DFT results

SrCaSeS (R3m) was studied in HSE, where its calculated band gap equals 3.10 eV.